| crystal | symmetry | system | expt. | functional | result |
|---|---|---|---|---|---|
| AuSb | P63/mmc | spin-orbit: if heavy | - | the Boltzmann equation for a metal (r2SCAN, scaled by Ziman's formula, with PBEsol's spin-orbit correction) | phonon-limited resistivity at 77 K from the Ziman formula (r2SCAN, including any spin-orbit correction) 4.56 μΩ·cm |
| Li$_{2}$SbF$_{5}$ | Cm, monoclinic | carriers: electrons | - | HSE06 without spin-orbit coupling, at 300 K | electron density-of-states effective mass (HSE06 without spin-orbit coupling) 1.98 m0 |
| high-temperature hexagonal BaAl$_{2}$O$_{4}$ | - | - | BaAl2O4 (P63): formation enthalpy = -2326 kJ/mol | r²SCAN | ΔE$_{f}$ -3.32 eV atom⁻¹ |
| Mg2OS | Pmmn | - | - | r²SCAN | net magnetic moment μ 0.00 μB/atom |